monoclinic ordered PtNiGe0.5Si1.5 [Pm, no. 6] by PET-OMat-S (machine-learned potential) -> incompressibility 157 GPa
orthorhombic NbCrN2 [Pmm2, no. 25], uniaxial strain ε = -1.2% along [001] by DFT-r2SCAN -> DOS near EF (about ±0.2 eV) 0.445 states/eV per atom, mean magnitude of the group velocity on the Fermi surface 2.820 10⁵ m/s
cubic CsAlS2 [Fd-3m, no. 227] by TPSS (remark: doubtful) -> hole effective mass (harmonic mean over directions) 0.933 m₀
HfSSe, sheet, +2.4% biaxial strain in its plane by HSE06@PBE -> theoretical bandgap 1.92 eV